DFT results

| Formula | Symmetry | Case | Functional | Remark | Result |
|---|---|---|---|---|---|
| Ti₈CN₇ | Cmmm | phosphorus incorporated on the nitrogen sublattice (site 1 of 3), 14.3% P doping | PBE | - | average DOS within approximately ±0.4 eV of the Fermi level 0.428 states/eV per atom |
| KBi2 | Fd-3m | neutral Bi interstitial, 24-atom cell | PBEsol | doubtful: the k-mesh, or the interpolation on it, may be too coarse | average DOS within approximately ±0.4 eV of the Fermi level 0.395 states/eV per atom |
| Si₅C₄Ge | Cm | neutral silicon vacancy (next to 2 C), 30-site supercell | PBE+D3(BJ) | - | average DOS within approximately ±0.4 eV of the Fermi level 0.137 states/eV per atom |
| Zr₄CN₃ | R3̄m | sulfur incorporated on the nitrogen sublattice (site 1 of 2), 16.7% S doping | PBE | - | average DOS within approximately ±0.4 eV of the Fermi level 0.330 states/eV per atom |
| Ti2CuAl | P4/mmm | neutral Cu vacancy, 32-atom cell | r2SCAN | - | average DOS within approximately ±0.4 eV of the Fermi level 0.981 states/eV per atom |
| ZrNi₄Zn | F4̄3m | neutral nickel vacancy, 24-site supercell | PBEsol | - | average DOS within approximately ±0.4 eV of the Fermi level 0.701 states/eV per atom |
| Hf₂Mo₂C₃ | R3m | - | PBE | - | average DOS within approximately ±0.4 eV of the Fermi level 0.449 states/eV per atom |
| Mg₂Ni₃Ga | R3̄m | neutral magnesium vacancy, 24-site supercell | vdW-DF-cx | - | average DOS within approximately ±0.4 eV of the Fermi level 0.608 states/eV per atom |
| MoVS2Te2 | P3m1 | neutral V vacancy, 24-atom cell | r2SCAN | - | average DOS within approximately ±0.4 eV of the Fermi level 0.266 states/eV per atom; spin polarisation near the Fermi level 28.06 %; net spin magnetization integrated over the cell 1.566 μB; maximum spin magnetic moment on a single atom 0.625 μB |
| WP2 | C2/m | Se substituting for P (8-fold site), 1 in 24 | r2SCAN | - | average DOS within approximately ±0.4 eV of the Fermi level 0.298 states/eV per atom |
| Hf3Nb3C5 | Cm | B substituting for C (site 1 of 3), 20% B | PBE | - | average DOS within approximately ±0.4 eV of the Fermi level 0.344 states/eV per atom |
| Sn3Si7 | I-4m2 | Al substituting for Sn (next to 4 Sn), 6.67% Al | LDA | - | average DOS within approximately ±0.4 eV of the Fermi level 0.149 states/eV per atom |
| Ti₈N₅ | P4̄m2 | neutral nitrogen vacancy (site 3 of 4), 26-site supercell | PBEsol | - | average DOS within approximately ±0.4 eV of the Fermi level 0.619 states/eV per atom |
| NbSiAs | P4/nmm | neutral As vacancy, 24-atom cell | PBEsol | - | average DOS within approximately ±0.4 eV of the Fermi level 0.325 states/eV per atom |
| ε-Cu3Sn | Pmmn | Bi substituting for Sn, 25% Bi | PBEsol | - | average DOS within approximately ±0.4 eV of the Fermi level 0.253 states/eV per atom |
| Al₄N₃P | P3m1 | germanium incorporated on the phosphorus sublattice, 1 out of 4 | r²SCAN+SOC | - | average DOS within approximately ±0.4 eV of the Fermi level 0.097 states/eV per atom |